MgAl6As4Se4 in F-43m | G0W0 with spin-orbit coupling | calculated E_gap 2.56 eV
Mg4W3TeO16 in P2 | an optimally tuned hybrid with spin-orbit coupling | calculated E_gap 5.47 eV
Bi2TeS2 in Pnma | rev-vdW-DF2 | calculated E_gap 0.83 eV
Si(CN2)2 in I4122 | hybrid DFT (HSE06) | calculated E_gap 5.39 eV
Li5SbTe in P4/mmm | HSE06+D3 | calculated E_gap 1.29 eV
SrLaMgSbO6 in Pc | hybrid DFT (HSE06) | calculated E_gap 5.45 eV
CoSi4 in P3121 | DFT (r2SCAN) | calculated E_gap 0.00 eV
ordered K1.75Na0.25Sn2O3 in R32 | hybrid DFT (HSE06) | calculated E_gap 1.81 eV
Ba3GaTe4Cl in I4/mcm | hybrid DFT (HSE06) | calculated E_gap 2.15 eV
RaBa23Bi15O60(NO4) in R3m | hybrid DFT (HSE06) | calculated E_gap 2.07 eV
beta′-As2Te3 | hybrid DFT (HSE06) | calculated E_gap 0.69 eV; vs measured: As2Te3 (C2/m): band gap = 1.0 eV (298 K)
Heusler Ru2HfSn in Fm-3m | hybrid DFT (HSE06) | calculated E_gap 0.35 eV
HgZn2S3 in Cmc21 | HSE06+D3 | calculated E_gap 2.30 eV
CoZr16Br31 in R3m | hybrid DFT (HSE06) | calculated E_gap 0.99 eV
Rb4TiSiAs4 in I222 | hybrid DFT (HSE06) | calculated E_gap 1.36 eV
Mg24Cd6AuGaS32 in P-43m | r²SCANh | calculated E_gap 2.49 eV